DFT results

| crystal | space group | method | formation enthalpy [eV per atom] |
|---|---|---|---|
| K2OsO2BrCl3 | Fmm2 | HSE06 | -1.29 |
| SrPb2SnO (strontium lead tin oxide) | P4/mmm | SCAN+rVV10 | -0.92 |
| ZrSc5Ru2Pt4 intermetallic | I4/mmm | SG4 | -0.94 |
| CoIrSb2Te2 | P21 | SevenNet-0 (machine-learned potential) | -0.34 |
| YVO4 | P2/c | HSE06 | -3.11 |
| K2GeCl6 | I4/m | r2SCAN | -1.60 |
| AgRhS2 (silver rhodium sulfide) | P3m1 | SCAN | -0.41 |
| Sc4LiCu | Cmmm | r2SCAN | -0.02 |